Computed values

GGA-PBEsol run on NiAuIn [Imma] finished: V/N = 18.0 Å^3/atom
r²SCAN run on GeZr2O6 [Cm] finished: V/N = 12.5 Å^3/atom
LDA run on cubic antiperovskite Mg3NAs finished: V/N = 14.4 Å^3/atom
r²SCAN run on Li4Ag4SeS3 [Cm] finished: V/N = 18.3 Å^3/atom
GGA-PBEsol run on MgScPdNi [F-43m] finished: V/N = 15.5 Å^3/atom
SCAN+rVV10 run on NbVO5 [P21/m] (remark: doubtful: the cell isn't fully relaxed) finished: V/N = 11.8 Å^3/atom
AM05 run on Nb4VCrC2N4 [Cm] finished: V/N = 10.0 Å^3/atom
PET-OMat-S (machine-learned potential) run on Na2TlBiBr6 [R3] finished: V/N = 35.7 Å^3/atom
GGA-PBEsol run on Al5N2As3 [R3m], at 3 GPa finished: V/N = 16.8 Å^3/atom
WC run on Na2YBiTe4 [P2/m] finished: V/N = 31.7 Å^3/atom
GGA-PBEsol run on Ti6ZnSi [Pm-3] finished: V/N = 15.3 Å^3/atom
r²SCAN run on AgCuAl2Se4 [I-4] finished: V/N = 23.1 Å^3/atom